Calculations on the reaction [C4H9Si]H* + HfCl4 → [C4H9Si]HfCl3* + HCl at a full inhibitor layer of butylsilane (bound by SiH3(nBu) → SiC4H10* + H2; 6.3 per nm²), less one molecule per cell, on bare Ru(0001) (1.57 nm² cell) with r²SCAN+rVV10 (remark: not checked against measurements; from a constrained structure, not a true saddle; the reference layer relaxed to a lower form; the top may be a constrained point on the way into the layer) yield an apparent barrier (transition state vs. separated reactants) of 2.21 eV.
Calculations on the reaction Hf(NO3)4 → Hf(NO3)3* + NO3* at a full inhibitor layer of acetic acid (bound by AcOH + OH* → C2H3O2* + H2O; 6.7 per nm²), less one molecule per cell, on amorphous HfO2 with 6.7 OH/nm² (1.19 nm² supercell, gas pressure 10 Pa) with transition-state theory on rev-vdW-DF2//r²SCAN+rVV10 (remark: not checked against measurements; an unconfirmed saddle; one patch of a glass that a learned potential made; with estimated vibrations) yield a log10 of the surface reaction rate constant relative to the adsorbed state, k in s⁻¹, T = 250 °C of -6.7.
Calculations on the reaction Mo(PhEt)2 → Mo(PhEt)* + PhEt (Mo(PhEt)2 = bis(ethylbenzene)molybdenum) on α-cristobalite SiO2(101) with 4.9 Si-H per nm² (1.63 nm² cell) with rev-vdW-DF2//r²SCAN+rVV10 (remark: not checked against measurements) yield an overall energy change of reaction from isolated reactants to isolated products of 1.71 eV.
With r²SCAN+rVV10, we obtain for the reaction Co(C5H5)* + H2 → CoH* + CpH on TiN(111), with a full layer of O in the places of the next N, and H on one O in three, carrying the product of O-H* + CoCp2 → O-Co(C5H5)* + CpH (0.93 nm² supercell) (remark: the precursor's own reaction is doubtful; the reference surface isn't in its lowest form) a final-state (FS) bond length of the new Co–H bond of 1.55 Å.
Calculations on HfCl4 adsorbed on a full inhibitor layer of aniline (bound by aniline + OH* → C6H6N* + H2O; 3.3 per nm²), less one molecule per cell, on La2O3(0001) (hexagonal, hydroxylated, 10.0 OH/nm²) (1.20 nm² supercell) with r²SCAN+rVV10 (remark: the slab has a lower form; the surface has many forms, and lower ones may exist) yield a shortest adsorbate–surface Cl–H distance (Cl of the adsorbate, H of the surface) of 2.30 Å, a closest approach of the molecule's Hf to any inhibitor C atom of 2.58 Å, a closest approach of the molecule's Hf to any inhibitor N atom of 2.18 Å, a vertical distance of the precursor's Hf above the undisturbed layer's highest heavy atom of -0.8 Å and a net QTAIM (Bader) charge of the adsorbed species of -0.22 e.
Calculations on the reaction [C4H9S]* + Ru(tmm)(CO)3 → [C4H9S]Ru(tmm)(CO)2* + CO (Ru(tmm)(CO)3 = tricarbonyl(trimethylenemethane)ruthenium) at a full inhibitor layer of butanethiol (bound by BuSH + OH* → C4H9S* + H2O; 4.1 per nm²) on amorphous MoO3 with 4.1 OH/nm² (model of the native oxide on Mo) (1.46 nm² supercell) with optB88-vdW//r²SCAN+rVV10 (remark: not checked against measurements; from a constrained structure, not a true saddle; one patch of a glass that a learned potential made) yield an apparent barrier (transition state vs. separated reactants) of 1.35 eV and a transition-state energy relative to the adsorbed state of 2.33 eV.
Calculations on the reaction C3H9OSi* + H* → C3H10OSi at a full inhibitor layer of (dimethylamino)trimethylsilane (bound by SiMe3(NMe2) + H* → SiC3H9* + C2H7N; 2.8 per nm²) on OH-covered wurtzite CoO(0001) (5.7 bridging OH/nm²) as a model for the native oxide on Co (1.40 nm² supercell) with rev-vdW-DF2//r²SCAN+rVV10 (remark: r2SCAN+rVV10 missed its lab check on layers' densities and losses; this method nearly closes the oxide's gap) yield a ΔE_rxn (adsorbed products) of 0.82 eV, a reaction energy after desorption of the gaseous product of 1.68 eV and a product desorption energy of 0.86 eV.
Calculations on the reaction Ta(NtBu)(NMe2)3 → C10H26N4Ta* + H* (by C-H scission; Ta(NtBu)(NMe2)3 = (tert-butylimido)tris(dimethylamido)tantalum) at a full inhibitor layer of aniline (bound by aniline → C6H6N* + ½ H2; 2.6 per nm²) on clean Mo(110) (1.54 nm² supercell, gas pressure 10 Pa) with transition-state theory on optB88-vdW//r²SCAN+rVV10 (remark: not checked against measurements; an unconfirmed saddle; other bonds change too; with estimated vibrations) yield a log10 of the site-normalised net rate (s⁻¹) at 150 °C, parallel reactions not considered of -13.9, a log10 of the site-normalised net rate (s⁻¹) at 250 °C, parallel reactions not considered of -12.4 and a log10 of the site-normalised net rate (s⁻¹) at 350 °C, parallel reactions not considered of -11.4.
Calculations on the reaction O-H* + Ru(tmm)(CO)3 → O-Ru(CO)3(tmm·H)* (Ru(tmm)(CO)3 = tricarbonyl(trimethylenemethane)ruthenium) on Si0.5Ge0.5(100):OH,H with OH on Si and H on Ge in each dimer, alternating sides along the row (1.22 nm² supercell) with rev-vdW-DF2//r²SCAN+rVV10 (remark: r2SCAN+rVV10 missed its lab check on barriers; a lower path may exist; one random arrangement of the alloy; the saddle covers only part of the step; the saddle may be that of another motion) yield a transition-state energy relative to the adsorbed state of 1.00 eV and an apparent barrier (transition state vs. separated reactants) of 0.44 eV.
Calculations on tetrakis(tert-butoxo)hafnium adsorbed on amorphous Al2O3 surface with 7.2 F atoms per nm² (2.22 nm² supercell) with r²SCAN+rVV10 (remark: not checked against measurements; includes a rearrangement of the surface; one patch of a glass that a learned potential made; the slab has a lower form) yield a ΔE_ads for the molecularly adsorbed state (negative = stable) of -2.80 eV.
With transition-state theory on rev-vdW-DF2//r²SCAN+rVV10, we obtain for the reaction [C2H4S2]H* + Ru(EtCp)2 → [C2H4S2]Ru(EtCp)* + EtCpH (Ru(EtCp)2 = bis(ethylcyclopentadienyl)ruthenium) at a full inhibitor layer of 1,2-ethanedithiol (bound by ethanedithiol → C2H5S2* + ½ H2; 6.1 per nm²), less one molecule per cell, on clean Cu(111) (1.48 nm² supercell, gas pressure 10 Pa) (remark: not checked against measurements; the reference layer relaxed to a lower form; with estimated vibrations) a kB T² d ln k_des/dT for the gaseous product at 250 °C of 2.10 eV and a log10 k in s⁻¹ for the product desorption step at 250 °C of -2.6.
With optB88-vdW//r²SCAN+rVV10, we obtain for the reaction CoCp2 → C10H9Co* + H* (by C-H scission; CoCp2 = bis(cyclopentadienyl)cobalt) at a full inhibitor layer of butanethiol (bound by BuSH → C4H9S* + ½ H2; 6.1 per nm²), less one molecule per cell, on clean Co(0001) (1.47 nm² supercell) (remark: not checked against measurements; a higher saddle may lie on the way; an unconfirmed saddle) an apparent barrier (transition state vs. separated reactants) of 0.82 eV and a change in transition-state energy on inhibition, inhibited minus uninhibited, most favourable site on each surface of 1.84 eV.
With transition-state theory on optB88-vdW//r²SCAN+rVV10, we obtain for the reaction Ru(EtCp)2 → Ru(EtCp)* + EtCp* (opening one of the surface's Si-N bonds; Ru(EtCp)2 = bis(ethylcyclopentadienyl)ruthenium) on amorphous Si3N4 surface with 4.3 F atoms and 4.3 NH groups per nm² (1.16 nm² supercell, gas pressure 10 Pa) (remark: r2SCAN+rVV10 missed its lab check on sticking probabilities; crowded by its periodic images; its edge-sharing tetrahedra may be unusually reactive; one patch of a glass that a learned potential made; the slab has a lower form; with estimated vibrations) a log10 of the surface reaction rate constant relative to the adsorbed state, k in s⁻¹, T = 250 °C of -13.1.
Calculations on the reaction HfCl4 → HfCl3* + Cl* at a full inhibitor layer of aniline (bound by aniline → C6H6N* + H*; 3.6 per nm²) on bare CoSi2(111), ending in a Si-Co-Si trilayer (1.10 nm² cell) with r²SCAN+rVV10 (remark: not checked against measurements; the top may be a constrained point on the way into the layer) yield an apparent barrier (transition state vs. separated reactants) of 0.49 eV and a change in transition-state energy on inhibition, inhibited minus uninhibited, most favourable site on each surface of 1.58 eV.
Calculations on pentakis(dimethylamido)tantalum adsorbed on a full inhibitor layer of aniline (bound by aniline → C6H6N* + ½ H2; 2.7 per nm²), less one molecule per cell, on clean W(110) (1.48 nm² supercell) with transition-state theory on optB88-vdW//r²SCAN+rVV10 (remark: not checked against measurements; with estimated vibrations) yield an Arrhenius activation energy Ea,des for desorption of the intact molecule, T = 250 °C of 1.13 eV, a log10(k_des/s⁻¹) for molecular desorption at 150 °C of 6.2, a log10(k_des/s⁻¹) for molecular desorption at 250 °C of 8.8 and a log10(k_des/s⁻¹) for molecular desorption at 350 °C of 10.5.